## Ba2Mg4AgIn3 (P-4m2)
DFT (r2SCAN) results
indium 5p occupation number per atom: 3.5
occupied In 5p band center relative to the Fermi level: -1.40 eV

## Y₂MnPt₉ (P4/mmm, No. 123)
DFT (r2SCAN) results
yttrium 4d occupation number per atom: 2.2
occupied Y 4d band center relative to the Fermi level: -3.41 eV
manganese 3d occupation number per atom: 5.4
occupied Mn 3d band center relative to the Fermi level: -2.83 eV
platinum 5d occupation number per atom: 9.0
occupied Pt 5d band center relative to the Fermi level: -3.15 eV

## Li₃TeS₃Br (R3m, No. 160)
DFT (r2SCAN) results
tellurium 5s occupation number per atom: 1.8
tellurium 5s band centre (filled states only, valence band top at zero): -11.49 eV
tellurium 5p occupation number per atom: 3.2
sulfur 3p occupation number per atom: 4.9
sulfur 3p band centre (filled states only, valence band top at zero): -1.67 eV
bromine 4p occupation number per atom: 5.7

## Ca3Ge5 (P-62m)
DFT (r2SCAN) results
germanium 4s occupation number per atom: 1.5
occupied Ge 4s band center relative to the Fermi level: -8.47 eV
germanium 4p occupation number per atom: 3.2
occupied Ge 4p band center relative to the Fermi level: -2.79 eV

## Y₃AlN (Cmcm, No. 63)
DFT (r2SCAN) results
yttrium 4d occupation number per atom: 1.8
occupied Y 4d band center relative to the Fermi level: -1.89 eV
aluminum 3p occupation number per atom: 2.5
occupied Al 3p band center relative to the Fermi level: -1.39 eV
nitrogen 2p occupation number per atom: 4.1
occupied N 2p band center relative to the Fermi level: -3.51 eV

## TiRh₃Al₂ (P4/mmm, No. 123)
DFT (r2SCAN) results
titanium 3d occupation number per atom: 2.7
occupied Ti 3d band center relative to the Fermi level: -3.37 eV
rhodium 4d occupation number per atom: 8.4
occupied Rh 4d band center relative to the Fermi level: -3.63 eV
aluminum 3p occupation number per atom: 2.1
occupied Al 3p band center relative to the Fermi level: -4.63 eV

## MgAg₂Au₂Ga (Pmc2₁, No. 26)
DFT (r2SCAN) results
silver 4d occupation number per atom: 9.9
occupied Ag 4d band center relative to the Fermi level: -4.69 eV
gold 5d occupation number per atom: 9.7
occupied Au 5d band center relative to the Fermi level: -5.04 eV
gallium 4s occupation number per atom: 1.5
occupied Ga 4s band center relative to the Fermi level: -6.84 eV

## Hf₄SiC₂P (P6̄m2, No. 187)
DFT (r2SCAN) results
hafnium 5d occupation number per atom: 3.0
silicon 3p occupation number per atom: 2.8
occupied Si 3p band center relative to the Fermi level: -2.86 eV
carbon 2p occupation number per atom: 3.3
occupied C 2p band center relative to the Fermi level: -3.49 eV
phosphorus 3p occupation number per atom: 3.8

## CaAsSe₃ (P1, No. 1)
r2SCAN+rVV10 results
arsenic 4s occupation number per atom: 1.8
arsenic 4s band centre (filled states only, valence band top at zero): -10.50 eV
arsenic 4p occupation number per atom: 2.9
selenium 4p occupation number per atom: 4.6
selenium 4p band centre (filled states only, valence band top at zero): -2.26 eV

## Ca₃YSb₂ (Immm, No. 71)
r2SCAN+rVV10 results
yttrium 4d occupation number per atom: 2.4
occupied Y 4d band center relative to the Fermi level: -2.00 eV
antimony 5s occupation number per atom: 1.7
occupied Sb 5s band center relative to the Fermi level: -9.87 eV
antimony 5p occupation number per atom: 4.6
occupied Sb 5p band center relative to the Fermi level: -3.04 eV

## CuAuSe₂S₂ (P2₁/m, No. 11)
DFT (r2SCAN) results
sulfur 3p occupation number per atom: 4.5
sulfur 3p band centre (filled states only, valence band top at zero): -4.00 eV

## CsRbAuBr (R3m, No. 160)
r2SCAN+rVV10 results
bromine 4p occupation number per atom: 5.8
bromine 4p band centre (filled states only, valence band top at zero): -1.46 eV

## Sr₈Sb₅I (I4̄, No. 82)
r2SCAN+rVV10 results
antimony 5s occupation number per atom: 1.8
antimony 5s band centre (filled states only, valence band top at zero): -8.10 eV
antimony 5p occupation number per atom: 5.0
antimony 5p band centre (filled states only, valence band top at zero): -1.22 eV
iodine 5p occupation number per atom: 5.7
iodine 5p band centre (filled states only, valence band top at zero): -4.69 eV

## Ba₆BiS₂I₃ (C2/m, No. 12)
r2SCAN+rVV10 results
barium 5p occupation number per atom: 6.0
occupied Ba 5p band center relative to the Fermi level: -14.91 eV
bismuth 6s occupation number per atom: 1.8
occupied Bi 6s band center relative to the Fermi level: -10.57 eV
bismuth 6p occupation number per atom: 5.0
occupied Bi 6p band center relative to the Fermi level: -2.07 eV

## Ba₆AuSe₂I₃ (C2/m, No. 12)
r2SCAN+rVV10 results
barium 5p occupation number per atom: 6.0
occupied Ba 5p band center relative to the Fermi level: -14.82 eV
gold 5d occupation number per atom: 9.8
occupied Au 5d band center relative to the Fermi level: -4.71 eV
selenium 4p occupation number per atom: 5.4
occupied Se 4p band center relative to the Fermi level: -3.76 eV

## Sc₆SnGe₂Te₃ (C2/m, No. 12)
DFT (r2SCAN) results
scandium 3d occupation number per atom: 1.8
occupied Sc 3d band center relative to the Fermi level: -2.09 eV
tin 5s occupation number per atom: 1.5
occupied Sn 5s band center relative to the Fermi level: -7.24 eV
tin 5p occupation number per atom: 3.3
occupied Sn 5p band center relative to the Fermi level: -1.62 eV

## MgRhPdAl (F4̄3m, No. 216)
DFT (r2SCAN) results
rhodium 4d occupation number per atom: 8.7
occupied Rh 4d band center relative to the Fermi level: -2.83 eV
palladium 4d occupation number per atom: 9.4
occupied Pd 4d band center relative to the Fermi level: -4.08 eV
aluminum 3p occupation number per atom: 2.4
occupied Al 3p band center relative to the Fermi level: -3.93 eV

## C₁₁H₁₁NO₃S₂ (P1̄, No. 2)
r2SCAN+rVV10 results
carbon 2p occupation number per atom: 2.8
carbon 2p band centre (filled states only, valence band top at zero): -4.96 eV
hydrogen 1s occupation number per atom: 0.7
hydrogen 1s band centre (filled states only, valence band top at zero): -5.66 eV
oxygen 2p occupation number per atom: 4.4
oxygen 2p band centre (filled states only, valence band top at zero): -3.60 eV

## RbAuPuS₃ (Cmcm, No. 63)
r2SCAN+rVV10 results
rubidium 4p occupation number per atom: 6.0
rubidium 4p band centre (filled states only, valence band top at zero): -10.78 eV
gold 5d occupation number per atom: 9.5
gold 5d band centre (filled states only, valence band top at zero): -3.89 eV
plutonium 6d occupation number per atom: 2.5
plutonium 5f occupation number per atom: 5.1

## MgVO₂ (Fd3̄m, No. 227)
r2SCAN+U results
vanadium 3d occupation number per atom: 3.6
vanadium 3d band centre (filled states only, valence band top at zero): -1.58 eV
oxygen 2p occupation number per atom: 5.3
oxygen 2p band centre (filled states only, valence band top at zero): -5.48 eV

## AgGa3Al12 (P4/mmm)
DFT (r2SCAN) results
silver 4d occupation number per atom: 9.7
occupied Ag 4d band center relative to the Fermi level: -5.93 eV
gallium 4s occupation number per atom: 1.2
occupied Ga 4s band center relative to the Fermi level: -5.65 eV
gallium 4p occupation number per atom: 2.1
occupied Ga 4p band center relative to the Fermi level: -4.41 eV

## K₃La₂PrO₆ (C2/m, No. 12)
DFT (r2SCAN) results
praseodymium 5d occupation number per atom: 1.3
praseodymium 5d band centre (filled states only, valence band top at zero): -1.34 eV
oxygen 2p occupation number per atom: 4.9
oxygen 2p band centre (filled states only, valence band top at zero): -0.84 eV

## TiMnIr₂ (Fm3̄m, No. 225)
DFT (r2SCAN) results
titanium 3d occupation number per atom: 2.8
occupied Ti 3d band center relative to the Fermi level: -3.24 eV
manganese 3d occupation number per atom: 5.5
occupied Mn 3d band center relative to the Fermi level: -3.14 eV
iridium 5d occupation number per atom: 8.1
occupied Ir 5d band center relative to the Fermi level: -3.61 eV

## Ba2RhPdIn6 (Immm)
DFT (r2SCAN) results
barium 5p occupation number per atom: 5.9
occupied Ba 5p band center relative to the Fermi level: -14.41 eV
rhodium 4d occupation number per atom: 8.5
occupied Rh 4d band center relative to the Fermi level: -2.88 eV
palladium 4d occupation number per atom: 9.3
occupied Pd 4d band center relative to the Fermi level: -4.07 eV